DFT results

[r²SCAN] amorphous In-Ga-Zn oxide (In:Ga:Zn = 1:2:1), O vacancy holding one H (charge -1; with two electrons trapped on metals) (remark: not checked against measurements; a learned potential made the glass; with the core hole its sign may differ; some sites may ionize in a larger cell; some sites aren't minima in HSE06; some sites include a lasting rearrangement of the glass; most sites are probably less stable than at charge +1): initial-state O 1s ΔBE scatter (1σ) among 28 sites, each averaged over O within 4 Å of the defect, relative to the same atoms without the defect = 0.10 eV